At the DD-PBE0 on HSE06 geometries level, Ca incorporated on the Ga sublattice in wurtzite GaN (P6_3mc, no. 186) (charge 0, spin 1/2, about Cs symmetry, nucleus: Ga with 4 N at 1.93 to 1.96 Å, 1.96 Å from the atom with the most spin, mean of 2 alike) shows a C_Q(⁶⁹Ga) of 20.4 MHz and a Voronoi spin population of the atom of -0.007 electrons.